Simulation summary

At the r²SCAN level, ZnO in P6_3mc, #186 shows a formation energy of -1.63 eV per atom. In the lab, ZnO (zincite, P63mc) shows a formation enthalpy of -348.28 kJ/mol, or -1.8048 eV/atom (298 K).
At the PET-OMat-S+D3(BJ) (machine-learned potential) level, Rb2TiCl4Br2 in I4/mmm shows a bulk modulus of 15 GPa.
According to MACE-MPA-0 (machine-learned potential), Cu2GeSe3 in Cc, #9 has a lowest optical phonon at the zone centre (negative if imaginary) of 48.49 cm⁻¹.
At the TM level, Sc3MnPb2 in P-3m1, #164 shows a net magnetic moment of 0.38 μB per atom.